orthorhombic Zr₃CP (Cmcm, #63), (100) surface plane, 3.4 Å thick; BLYP; work function: 2.01 eV
BaSrGe3 (Cmcm), (100) surface, 9.7 Å film; r²SCAN+D3(BJ)-ATM; work function: 3.14 eV
tetragonal ZrIn₂Ga (I4/mmm, #139), (100) surface plane, 4.1 Å thick; mTASK (remark: doubtful: the run may have ended in a false, metastable or unconverged electronic or spin state); work function: 3.40 eV
AuIn2SnBi (P3m1), (11-20) surface, 4.5 Å film; TM (remark: doubtful); work function: 4.04 eV